We ran PET-OMAD-S (machine-learned potential) on PtAgRh3 intermetallic (space group R3m) (remark: without LO-TO splitting) and found that its highest optical phonon frequency at Γ is 233 1/cm. We ran PBEsol on HfSn3O8 (space group Pmmm) (+4.5% biaxial strain in the (010) plane) (remark: without LO-TO splitting) and found that its highest optical phonon frequency at Γ is 722 1/cm. We ran SevenNet-l3i5 (machine-learned potential) on Mn6AuGaC2 (manganese gold gallium carbide) (space group P4/mmm) (remark: without LO-TO splitting) and found that its highest optical phonon frequency at Γ is 806 1/cm. When calcium nitride hydride (space group P-3m1) ([11-20]–[1-100] shear strain: +4.5%) is calculated with PET-OMAD-S (machine-learned potential) (remark: without LO-TO splitting), the highest optical phonon frequency at Γ is 744 1/cm.